Simulation summary

Q: What does mBEEF give for PdSnY (No. 189) (remark: doubtful: it includes the strain energy of another functional's geometry)?
A: The ΔEf is -1.10 eV atom⁻¹.

Q: What does LDA give for TiNbSi (Ima2) (remark: doubtful: it includes the strain energy of another functional's geometry)?
A: The ΔEf is -0.68 eV atom⁻¹.

Q: What does r2SCAN+D3(BJ) give for lithium metathioborate (LiBS2) (No. 122) (remark: doubtful: it includes the strain energy of another functional's geometry)?
A: The ΔEf is -1.00 eV atom⁻¹.

In the lab, CuBr2 (C2/m) shows a formation enthalpy of -139 kJ/mol (298 K).
Q: What does LDA give for cupric bromide (CuBr2) (No. 12) (remark: doubtful: it includes the strain energy of another functional's geometry)?
A: The ΔEf is -0.55 eV atom⁻¹.

Q: What does rev-vdW-DF2 give for CaPtSi (No. 62)?
A: The ΔEf is -0.92 eV atom⁻¹.

Task: estimate the r2SCAN-L result for B2Mn2Y (No. 139) (remark: doubtful: it includes the strain energy of another functional's geometry).
Answer: ΔEf -0.39 eV atom⁻¹

Task: estimate the SevenNet-0 (machine-learned potential) result for IrCo10Ni3 (P3m1).
Answer: ΔEf 0.04 eV atom⁻¹

Task: estimate the r2SCAN result for ordered BaPt2As0.75P0.25 (No. 21).
Answer: ΔEf -0.94 eV atom⁻¹

Q: What does OFR2 give for GeSeTe (P21/m) (remark: doubtful: it includes the strain energy of another functional's geometry)?
A: The ΔEf is -0.10 eV atom⁻¹.

Task: estimate the PBEsol result for MoCo3Si3Ge (P1).
Answer: ΔEf -0.42 eV atom⁻¹

Task: estimate the rVV10 result for CuAs7PS7Br (P21/c).
Answer: ΔEf -0.26 eV atom⁻¹

Q: What does PBEsol give for ordered BaSn0.25Ge0.75O3 (No. 1)?
A: The ΔEf is -2.33 eV atom⁻¹.